PBEsol run on YRh2Si2 in I4/mmm, #139 finished: density of states within about 0.4 eV of the Fermi energy = 0.422 states/eV per atom
PBEsol run on Fe2STe, sheet (remark: doubtful) finished: density of states within about 0.4 eV of the Fermi energy = 0.723 states/eV per atom
PBE run on PtSe2, Sb_Se center in a sheet, 4.17% Sb finished: density of states within about 0.4 eV of the Fermi energy = 0.167 states/eV per atom
SCAN run on ZrTa2C3 in P-3m1, #164, Hf_Zr center, 1 in 4 finished: density of states within about 0.4 eV of the Fermi energy = 0.275 states/eV per atom
rev-vdW-DF2 run on NbMoSe4 in P-6m2, #187, neutral V_Nb center, 24-atom cell finished: density of states within about 0.4 eV of the Fermi energy = 0.295 states/eV per atom
r²SCAN+rVV10 run on Co4NiSi10 in P-1, #2, Au_Co center (site 2 of 2), 1 in 8 finished: density of states within about 0.4 eV of the Fermi energy = 0.219 states/eV per atom
PBEsol run on Mo in Im-3m, #229, neutral N_i center, 32-atom cell finished: density of states within about 0.4 eV of the Fermi energy = 0.690 states/eV per atom
LDA run on PbSnSSe in P3m1, #156, P_Se center, 1 in 9 finished: density of states within about 0.4 eV of the Fermi energy = 0.131 states/eV per atom